Computed values

PBEsol on HSE06 geometries predicts that the zinc–arsenic complex (Zn_Si–As_Si) in c-Si (charge 0, spin 1/2, about Cs symmetry, nucleus: Si with 4 Si at 2.35 to 2.36 Å, 3.81 Å from the atom with the most spin, mean of 2 alike, the higher in isotropic coupling's size of 2 such) (remark: the isotropic part lacks core polarization) has an isotropic ²⁹Si hyperfine coupling a of -5.31 MHz and an axial ²⁹Si hyperfine coupling b (A∥ = a + 2b) of -2.38 MHz.